Simulation summary

Task: estimate the LAK ΔSCF on r2SCAN geometries result for an In atom (with a share of the trapped electrons; neighbours O at 2.15, 2.17, 2.18 and 2.52 Å; nearest metal In at 2.77 Å; 2.07 Å from the defect) at an O vacancy holding one H (charge -1; as H on metal; the missing O was bonded to 2 In and 1 Ga; nearest metals In at 1.4 Å, In at 2.1 Å, Ga at 2.7 Å, Ga at 3.2 Å and Zn at 3.2 Å) in InGaZnO4 in a low-density amorphous state at 5.53 g/cm³ (remark: not checked against measurements; a learned potential made the glass; it may ionize in a larger cell; metals trap two of the electrons, and in HSE06 such forms are almost never as stable as charge +1; without the cell's charged background, about 0.2 eV higher per unit of positive charge).
Answer: In 3d chemical shift in binding energy, referenced to the average of all In sites in the defect-free film -0.55 eV